Computed values

vacuum-separated ZrO2 (100) slab containing 6 cation planes and constructed from the nonpolar orthorhombic structure (space group Pbcn), indexed on a 5.0 × 5.6 × 5.2 Å cell, bare by one-shot HSE06 on r2SCAN+rVV10 orbitals and geometries (remark: not checked against measurements; the Pbcn crystal isn't quite a minimum; it may have no barrier to the lower form; only metastable; the k-mesh can miss a band edge) => bulk-referenced electron affinity (average of the two surfaces) 2.30 eV